{"compound": "SnIn₂CdP₄", "space_group": "I4̄2m", "method": "DD-r²SCANH with spin-orbit coupling", "theoretical band gap [eV]": 1.33}
{"compound": "Al₅Cu₂Mn₄CrSi₆", "space_group": "P4mm", "system": "gap: HSE06, wavelength: 365, period: 100, width: 27, height: 150", "method": "Meep, on r²SCAN", "wire-grid extinction ratio at 365 nm [dB]": 49.5, "wire-grid transmittance at 365 nm [%]": 66}
{"compound": "In₂CdGeN₄", "space_group": "I4̄", "method": "DD-r²SCANH with spin-orbit coupling", "theoretical band gap [eV]": 0.95}
{"compound": "(110)-oriented ordered NaIn₀.₅Al₀.₅Sn₂ surface", "space_group": "P2₁", "method": "r²SCAN+rVV10", "remark": "may be polar", "surface energy [J/m²]": 0.70}
{"compound": "GeSb₃Se₆", "space_group": "R3", "method": "vdW-DF3-opt2", "theoretical band gap [eV]": 0.00}
{"compound": "BeMgO₂", "space_group": "I4̄2d", "method": "HSE", "formation energy [eV per atom]": -2.69}
{"compound": "Zn₂AgLuTe₄", "space_group": "R3m", "method": "HSE", "complexity factor of the electrons in HSE06": 6.2, "electron mass in HSE06, in the lightest direction [mₑ]": 0.37, "electron mass in HSE06, in the heaviest direction [mₑ]": 2.30, "least vertical distance from the electrons' band to the next, near its edge, in HSE06 [eV]": 1.01, "assured complexity factor of the electrons in HSE06": 6.2, "assured density-of-states mass of the electrons in HSE06 [mₑ]": 1.73}
{"compound": "Zr₁₄Al₃Ca₂N₁₉", "space_group": "P3m1", "method": "r²SCAN", "volume [Å³ per atom]": 12.1}
{"compound": "tetragonal GeP", "method": "r²SCAN", "spin polarisation of the current, negative for the minority spin [%]": 0.00, "lowest plasma frequency of any direction [eV]": 3.11, "highest plasma frequency of any direction [eV]": 9.81, "resistivity times mean free path [10⁻¹⁶ Ω m²]": 11.2, "resistivity times mean free path, along the best axis [10⁻¹⁶ Ω m²]": 7.9, "resistivity times mean free path, along the worst axis [10⁻¹⁶ Ω m²]": 64.7}
{"compound": "W₃Nb", "space_group": "R3̄m", "method": "r²SCAN", "volume [Å³ per atom]": 16.3}
{"compound": "In₁₀Rb₃Sb₇", "space_group": "Cc", "system": "temperature: 300", "method": "r²SCAN+rVV10", "share of the heat-carrying phonons' scattering that is by four-phonon collisions at 300 K by the Boltzmann equation in r2SCAN [%]": 17.3, "free path beyond which half of the heat is carried at 300 K by the Boltzmann equation in r2SCAN [nm]": 5.5}
{"compound": "Ru₄Zr₂ScEr", "space_group": "P4/mmm", "method": "r²SCAN", "remark": "4f moments left out", "magnetic moment [μB per atom]": 0.00}
{"compound": "orthorhombic perovskite VCaO₃", "system": "double counting: following, bands: r2scan, kelvin: 600", "method": "r²SCAN+DMFT at 600 K", "resistivity's change with a tenth of the assumed scattering rate [%]": 69}
{"compound": "Be2Ga3BO8", "space_group": "R3", "system": "(10-11) surface", "method": "r²SCAN", "surface energy [J/m²]": 1.52}
{"compound": "gamma-Ti3O5", "space_group": "C2/c", "method": "PBEsol+U", "remark": "without LO-TO splitting", "highest zone-center phonon [cm⁻¹]": 739}
{"compound": "V₃TiC₄", "space_group": "R3̄m", "method": "r²SCAN", "volume [Å³ per atom]": 9.2}
{"compound": "OF₆C", "space_group": "Imm2", "method": "HSE06+D3", "magnetic moment [μB per atom]": 0.00}
{"compound": "w-AlN", "system": "temperature: 300, grain: 20", "method": "Boltzmann equation in r²SCAN+rVV10", "mean lattice thermal conductivity at 300 K by the Boltzmann equation in r2SCAN [W/(m K)]": 346.42, "lattice thermal conductivity in its worst direction at 300 K by the Boltzmann equation in r2SCAN [W/(m K)]": 320.46, "ratio of the best direction's lattice thermal conductivity to the worst's at 300 K by the Boltzmann equation in r2SCAN": 1.12, "mean width of the phonons, as a share of their frequency, at 300 K by the Boltzmann equation in r2SCAN [%]": 0.19, "share of the lattice thermal conductivity that is tunnelling between modes at 300 K by the Boltzmann equation in r2SCAN [%]": 0.03, "mean lattice thermal conductivity in r2SCAN with dispersion forces at 300 K in grains of 20 nm [W/(m K)]": 36.8, "observed": "thermal conductivity = 260 W/(m K) (substrate ceramic)"}
{"compound": "ordered Na₀.₅Li₀.₅Ca₂SbO", "space_group": "P2/m", "method": "G0W0 from r²SCAN (with r²SCAN's spin-orbit coupling added)", "theoretical least direct gap by G0W0 with spin-orbit coupling [eV]": 2.19, "theoretical excess of the least direct gap over the band gap by G0W0 with spin-orbit coupling [eV]": 0.00}
{"compound": "Si₄TeS₂", "space_group": "Pmn2₁", "method": "r²SCAN+rVV10", "shear modulus [GPa]": 19, "Young's modulus [GPa]": 46}
{"compound": "ThBaTe₃", "space_group": "Pnma", "method": "r²SCANh", "volume [Å³ per atom]": 39.0}
{"compound": "Pb2CdMn2Se3Br4", "space_group": "C2/m", "method": "HSEsol", "formation energy [eV per atom]": -0.93}
{"compound": "Ni₄Hg₄OF₁₃", "space_group": "F4̄3m", "method": "r²SCAN", "magnetic moment [μB per atom]": 0.00}
{"compound": "InAgBaTe₂", "space_group": "R3m", "method": "r²SCAN", "shear modulus [GPa]": 13, "Young's modulus [GPa]": 35}